r²SCAN gives Na5InO4 (space group C2/m) a ΔE_f of -1.47 eV/atom.
vdW-DF3-opt1 gives CsMg4PAs2 (space group P4/mmm) (P = 4.5 GPa) (remark: without LO-TO splitting) an ω_max(Γ) of 342 cm⁻¹.
PBEsol gives LaRhAl5 (space group P4/mmm) a resistivity ρ at 300 K of 11.8 micro-ohm cm.
PBEsol gives BeAu2GeO4 (space group I-4) a near-Fermi-level density of states (DOS, window half-width ≈ 0.4 eV) of 0.492 states/eV per atom and a largest normal-mode wavenumber at the simulation cell's Brillouin-zone center of 770.0 cm⁻¹.
PBEsol predicts that HfZr2O6 (space group P-31m) has a calculated E_g of 3.35 eV.
PET-OMat-S (machine-learned potential) predicts that Zr2PtNiGe2 (space group P-4m2) has a ΔE_f of -0.87 eV/atom.
r²SCAN gives Be2CdZnO4 (space group P3m1) (remark: doubtful) a hole eff. mass (directional harmonic avg.) of 1.094 m_0.
vdW-DF2 gives Na2LiVS2Se2 (space group P2) a conduction-band effective mass of 2.34 m_0.
r²SCAN gives LaScO2 (space group R-3m) (at 12 GPa) a lowest zone-centre optic mode frequency (negative when imaginary) of 135.7 cm⁻¹.
PBEsol+DMFT gives Ta2W2Mo (space group I4mm) a maximum long-time d-shell magnetic moment in the paramagnetic phase of 0.000 μB, a highest instantaneous on-site magnetic moment of the d electrons of 1.720 μB and a mass enhancement m*/m of 1.015.
PBEsol predicts that Ti2ZnSi (space group P4/mmm) has a near-Fermi-level density of states (DOS, window half-width ≈ 0.2 eV) of 0.660 states/eV per atom, a Fermi-surface average of v_F of 3.705 10⁵ m/s, a G_Hill of 43.58 GPa, an E_Hill of 117.7 GPa, a second-order elastic constant C11 of 225.9 GPa and a second-order elastic constant C12 of 76.24 GPa.
LDA predicts that Hg3MoN4 (space group Pmn21) has a hole eff. mass (directional harmonic avg.) of 1.204 m_0.